Simulation summary

Compound  Symmetry  System  Functional  Remark  Result
trigonal Al₃Ni₂  P-3m1, trigonal  Co diffusing by the vacancy mechanism, on Al's site, paired with a vacancy of Al  DFT (r2SCAN)  -  q_Bader(Co) at the transition state -0.04 e; local magnetic moment on Co in the transition state 1.95 Bohr magnetons; relaxation volume at the saddle point -5.1 Å3; d_min(Co-Ni) at the TS 2.40 Å; d_min(Co-Al) at the TS 2.68 Å
bare (100) surface of ZrN  -  ordered monolayer of the carboxylic acid C11H5F17O2 (R-COOH → RCOO* + ½ H2, R = 1H,1H,2H,2H-perfluorodecyl), 3.82 molecules per nm², 2 per cell  r2SCAN+rVV10 on rev-vdW-DF2 geometries  this kind of calculation missed its lab check; such changes were mostly too negative  ΔΦ 2.24 eV